Formula	Case	Functional	Remark	Result
one H2 molecule on a freestanding defect-free 1H-WS2 single layer	translocation transition state	r²SCAN+rVV10	the gas bonds to the opening on its way, and may stay there; the molecule splits and forms again on the way	distance between the center of mass and the sheet midplane 2.06 Å; tilt angle of the molecular axis from the sheet normal 62 °; net charge of the molecule from Bader analysis 0.02 e; smallest separation between hydrogen in the molecule and sulfur in the sheet 1.36 Å; smallest separation between hydrogen in the molecule and tungsten in the sheet 1.97 Å; H–H separation within the guest molecule 2.945 Å
one O2 molecule on free-standing monolayer 1H-MoS2 with one Mo vacancy	dissociated, chemisorbed	r²SCAN+rVV10	one such state, which may not be the lowest	distance between the center of mass and the sheet midplane 1.24 Å; in-plane distance from the molecule's centre of mass to the defect centre 1.07 Å; Bader charge of the molecule's atoms together -2.11 e; smallest separation between oxygen in the molecule and sulfur in the sheet 1.48 Å; smallest separation between oxygen in the molecule and molybdenum in the sheet 2.12 Å; O-O distance between the molecule's formerly bonded atoms 2.896 Å